Simulation summary

We ran r²SCAN+rVV10 on the band of the antisymmetric C-H stretch of CH2 bonded to C and Si (mixed with the antisymmetric C-H stretch of CH2 bonded to two C; one mode per cell) at the reacting site after the step O-H* + O-Si(nPr)Cl2* → (O)2Si(nPr)Cl* + HCl (earlier: Si(nPr)Cl3 binds at O-H and loses Cl as HCl) on amorphous SiO2 with 4.1 OH/nm² (slab model with a cell area of 1.5 nm²) (remark: such values missed their lab check in r2SCAN+rVV10; one small patch, and a learned potential made the glass; the product may have lower forms) and found that its harmonic frequency ω is 3040 cm^-1, its Morse estimate of the anharmonic vibrational wave number is 2910 cm^-1 and its harmonic frequency of the deuterated isotopologue (D replacing H) is 2250 cm^-1.
We ran rev-vdW-DF2 on the band of the bend of SiH bonded to three Si (mixed with the wag of NH2 bonded to Si; 2 modes per cell) at the reacting site after the step N-H* + SiMe3(NMe2) → N-SiMe3* + HNMe2 on (2×1)-reconstructed Si(100) surface with each dimer capped by one NH2 and one H and all NH2 on the same side of the row (slab model with a cell area of 1.2 nm²) (remark: the product may have lower forms) and found that its intensity-weighted ⟨ν̃_harm⟩ is 592 cm^-1.
When interstitial O next to interstitial O in bixbyite In2O3 (space group Ia-3) (charge -2, C1 symmetry, local vibrational mode: the highest of 5, mainly a stretch of O-O) is calculated with r2SCAN (remark: its lab check passed, but had no case like this), the harmonic frequency ω is 894 cm^-1, the harmonic wavenumber for a supercell of 80 lattice sites with single-k-point sampling is 900 cm^-1, the harmonic vibrational wavenumber after ¹⁶O → ¹⁸O substitution of both defect O atoms is 869 cm^-1 and the ω_harm (¹⁶O → ¹⁸O at an O 1.50 Å from the defect O) is 869 cm^-1.
We ran PBEsol on the band of the symmetric Hf-F stretch of F bonded to two Hf (one mode per cell) on amorphous HfO2 with 6.7 F per nm² (1.2 nm² cell) (remark: such values missed their lab check in r2SCAN+rVV10; one small patch, and a learned potential made the glass) and found that its harmonic frequency ω is 493 cm^-1.
When the H_i–Hf_Al center in theta-aluminum oxide (space group C2/m, no. 12) (charge 0, Cs symmetry, local vibrational mode: the highest of 3) is calculated with RPBE at r²SCAN's lattice, the harmonic wavenumber for a supercell of 100 lattice sites with single-k-point sampling is 1703 cm^-1.
When the O_i–Ge_Y center in cubic yttria (charge +1, C1 symmetry, local vibrational mode: the only one found about its light atoms, mainly a stretch of O-O) is calculated with HSE06 at r²SCAN's lattice (remark: its lab check passed, but had no case like this), the harmonic frequency ω is 995 cm^-1.
When the band of the antisymmetric C-H stretch of CH3 bonded to N (2 modes per cell) at the reacting site after the step SiMe3* → SiMe2* + Me* (earlier: SiMe3(NMe2) dissociates at its bond to NMe2) on bare Ru(0001) (1.0 nm² cell) is calculated with rev-vdW-DF2 (remark: such values missed their lab check in r2SCAN+rVV10; the product may have lower forms), the intensity-weighted ⟨ν̃_harm⟩ is 2935 cm^-1.
We ran PBEsol on the band of the scissor of CH2 bonded to two C (the higher in wavenumber of 2 such; one mode per cell) at the reacting site after the step Ru(EtCp)2 → C14H17Ru* + H* (Ru(EtCp)2 dissociates at a C-H bond of an ethyl's CH3) on Ir(111) with 0.25 ML of O in fcc hollows, (2×2) (slab model with a cell area of 1.0 nm²) (remark: such values missed their lab check in r2SCAN+rVV10; the product may have lower forms) and found that its harmonic frequency ω is 1386 cm^-1.
When the O_S–F_S center in 2H-molybdenum disulphide (2H polytype, at the measured lattice, charge +1, C3v symmetry, local vibrational mode: the 2nd highest of 3, 2-fold degenerate) is calculated with PBEsol, the harmonic frequency ω is 508 cm^-1.
We ran rev-vdW-DF2 on the band of the antisymmetric N-H stretch of weakly hydrogen-bonded NH2 bonded to Hf and Si (the higher in wavenumber of 2 such; one mode per cell) at the reacting site before the step N-HfCl(NH2)2* + NH3 → N-Hf(NH2)3* + HCl (earlier: HfCl4 binds at N-H and loses Cl as HCl, then NH3 replaces the grafted group's Cl with NH2, releasing HCl (twice)) on β-Si3N4(0001) functionalized with NH2 at 6.0/nm² and NH at 6.0/nm² (slab model with a cell area of 1.5 nm²) (remark: such values missed their lab check in r2SCAN+rVV10) and found that its harmonic frequency ω is 3487 cm^-1.
When the band of the symmetric C-H stretch of CH3 bonded to N (2 modes per cell) at the reacting site after the step SiMe3(NMe2) → SiMe3* + NMe2* on uncovered (100) face of copper (slab model with a cell area of 1.0 nm²) is calculated with PBEsol (remark: such values missed their lab check in r2SCAN+rVV10; the product may have lower forms), the intensity-weighted ⟨ν̃_harm⟩ is 2788 cm^-1.
We ran PBEsol at r²SCAN's lattice on the N_i–Ti_Si center in 4H-silicon carbide (4H polytype, charge 0, Cs symmetry, local vibrational mode: the 2nd highest of 2, mostly of atoms other than the defect's N, in a phonon gap) (remark: its lab check passed, but had no case like this) and found that its harmonic frequency ω is 660 cm^-1.
We ran PBEsol on the band of the C-H stretch of CH bonded to two C and two Mo (the higher in wavenumber of 2 such; one mode per cell) at the reacting site after the step C5H5* → C5H4* + H* (earlier: Cp is adsorbed alone) on uncovered (110) face of molybdenum (slab model with a cell area of 1.1 nm²) (remark: such values missed their lab check in r2SCAN+rVV10; the product may have lower forms) and found that its harmonic frequency ω is 2758 cm^-1.
We ran PBEsol on the Li_i–Al_Ge center in Ge (germanium) (at the measured lattice, charge 0, C3v symmetry, local vibrational mode: the 2nd highest of 4, 2-fold degenerate) and found that its harmonic wavenumber for a supercell of 64 lattice sites with single-k-point sampling is 353 cm^-1.
When N on O's site next to Sr on La's site in rhombohedral LaAlO3 (space group R-3c) (charge +2, C1 symmetry, local vibrational mode: the 2nd highest of 3 found about its light atoms, mainly a stretch of O-N) is calculated with r2SCAN (remark: its lab check passed, but had no case like this), the harmonic frequency ω is 897 cm^-1, the localised-mode wavenumber in the harmonic approximation for ¹⁵N rather than ¹⁴N on the defect's N site is 892 cm^-1 and the harmonic vibrational wavenumber after ¹⁶O → ¹⁸O isotopic substitution of one O atom near the defect is 869 cm^-1.
When the band of the bend of OH bonded to Ga and In (the lower in wavenumber of 2 such; one mode per cell) at the reacting site before the step O-H* + Si(OEt)4 → O-Si(OEt)3* + EtOH on amorphous InGaZnO4 with 6.9 OH/nm² (slab model with a cell area of 1.2 nm²) is calculated with r²SCAN+rVV10 (remark: such values missed their lab check in r2SCAN+rVV10; one small patch, and a learned potential made the glass; less sure, as it couples to atoms that were held), the harmonic frequency ω is 392 cm^-1 and the harmonic frequency of the deuterated isotopologue (D replacing H) is 317 cm^-1.
We ran PBEsol at r²SCAN's lattice on the P_Ga defect in GaP (gallium phosphide) (charge 0, C3v symmetry, local vibrational mode: the 3rd highest of 3, mostly of atoms other than the defect's P, in a phonon gap) (remark: its lab check passed, but had no case like this) and found that its harmonic wavenumber for a supercell of 64 lattice sites with single-k-point sampling is 293 cm^-1.
When the N_S–C_S center in 2H-tungsten disulfide (space group P6_3/mmc, no. 194) (2H polytype, at the measured lattice, charge -1, C3v symmetry, local vibrational mode: the 3rd highest of 4, 2-fold degenerate) is calculated with r2SCAN, the harmonic frequency ω is 656 cm^-1, the harmonic frequency from the reduced set of displacements used to compare functionals is 658 cm^-1 and the localised-mode wavenumber in the harmonic approximation for ¹⁵N rather than ¹⁴N on the defect's N site is 634 cm^-1.
When the band of the Si-H stretch of SiH3 bonded to Si (the lower in wavenumber of 2 such; one mode per cell) at the reacting site after the step Si2H6(g) → Si2H5* + H* (at the two atoms of one dimer (bare Si and bare Si)) on 2×1 reconstruction of clean Si0.5Ge0.5(001) (slab model with a cell area of 2.5 nm²) is calculated with r²SCAN+rVV10 (remark: the product may have lower forms), the harmonic frequency ω is 2157 cm^-1, the Morse estimate of the anharmonic vibrational wave number is 2076 cm^-1 and the harmonic frequency of the deuterated isotopologue (D replacing H) is 1544 cm^-1.
When the band of the O-H stretch of weakly hydrogen-bonded OH bonded to Al (4 modes per cell) at the reacting site before the step O-H* + HfCl4 → O-HfCl3* + HCl on AlN(10-10) fully covered with Al–OH and N–H groups (one adsorbate per top-layer Al or N) (slab model with a cell area of 0.9 nm²) is calculated with PBEsol, the intensity-weighted ⟨ν̃_harm⟩ is 3615 cm^-1.
When the Si_As–Ga_As center in GaAs (gallium arsenide) (charge -1, Cs symmetry, local vibrational mode: the 3rd highest of 3) is calculated with RPBE at r²SCAN's lattice (remark: the structure may be metastable in r2SCAN), the harmonic wavenumber for a supercell of 64 lattice sites with single-k-point sampling is 313 cm^-1.
When a vacancy of W next to interstitial H in 2H-WSe2 (space group P63/mmc) (2H polytype, at the measured lattice, charge -2, Cs but nearly C2v symmetry, local vibrational mode: the highest of 3) is calculated with HSE06, the harmonic frequency ω is 1243 cm^-1.
We ran HSE06 at r²SCAN's lattice on the Si_Ge–Al_Ge center in quartz-type germania (charge -1, C1 symmetry, local vibrational mode: the 2nd highest of 11, mostly of atoms other than the defect's Si and Al) (remark: its lab check passed, but had no case like this; may lie within the host's longitudinal optical band) and found that its harmonic frequency ω is 1030 cm^-1.
When the S_O–Mg_Ga center in monoclinic gallium(III) oxide (charge +3, at a 6-fold site of Ga and a 3-fold site of O, C1 symmetry, local vibrational mode: the 2nd highest of 2, mainly a stretch of O-S) is calculated with PBEsol at r²SCAN's lattice (remark: its lab check passed, but had no case like this; may lie within the host's longitudinal optical band), the harmonic frequency ω is 821 cm^-1.